{"compound": "BiScO3", "space_group": "R3c", "method": "DFT (r2SCAN)", "elastic constant C11 [GPa]": 183, "elastic constant C12 [GPa]": 87.5, "elastic constant C13 [GPa]": 31.8, "elastic constant C33 [GPa]": 125, "elastic constant C44 [GPa]": 38.3, "elastic constant C14 [GPa]": 18.8}
{"compound": "orthorhombic LuSeI", "space_group": "Pmmn", "method": "r2SCAN+rVV10", "elastic constant C11 [GPa]": 68.8, "elastic constant C12 [GPa]": 15.3, "elastic constant C13 [GPa]": 8.6, "elastic constant C22 [GPa]": 109, "elastic constant C23 [GPa]": 12.3, "elastic constant C33 [GPa]": 16.0}
{"compound": "monoclinic Sn₃Te₄", "space_group": "C2/m", "method": "r2SCAN+rVV10", "elastic constant C11 [GPa]": 59.7, "elastic constant C12 [GPa]": 27.1, "elastic constant C13 [GPa]": 24.4, "elastic constant C22 [GPa]": 63.4, "elastic constant C23 [GPa]": 24.7, "elastic constant C33 [GPa]": 37.1}
{"compound": "monoclinic SnIn₃Pt₂Sr₂", "space_group": "Cm", "method": "DFT (r2SCAN)", "elastic constant C11 [GPa]": 75.3, "elastic constant C12 [GPa]": 41.4, "elastic constant C13 [GPa]": 30.7, "elastic constant C22 [GPa]": 125, "elastic constant C23 [GPa]": 64.9, "elastic constant C33 [GPa]": 96.3}
{"compound": "orthorhombic RuSm₃", "space_group": "Pnma", "method": "DFT (r2SCAN)", "elastic constant C44 [GPa]": 13.2, "elastic constant C55 [GPa]": 29.8, "elastic constant C66 [GPa]": 26.1}
{"compound": "monoclinic IrV₉", "space_group": "C2/m", "method": "DFT (r2SCAN)", "elastic constant C44 [GPa]": 78.9, "elastic constant C55 [GPa]": 50.8, "elastic constant C66 [GPa]": 44.2, "elastic constant C15 [GPa]": -24.7, "elastic constant C25 [GPa]": 14.6, "elastic constant C35 [GPa]": 7.7}
{"compound": "trigonal BaGeMoO₆", "space_group": "P312", "method": "DFT (r2SCAN)", "elastic constant C11 [GPa]": 216, "elastic constant C12 [GPa]": 118, "elastic constant C13 [GPa]": 54.1, "elastic constant C33 [GPa]": 112, "elastic constant C44 [GPa]": 33.7, "elastic constant C15 [GPa]": 21.2}
{"compound": "Ti2Co3Al", "space_group": "Cmmm", "method": "DFT (r2SCAN)", "elastic constant C11 [GPa]": 319, "elastic constant C12 [GPa]": 90.7, "elastic constant C13 [GPa]": 107, "elastic constant C22 [GPa]": 318, "elastic constant C23 [GPa]": 111, "elastic constant C33 [GPa]": 294}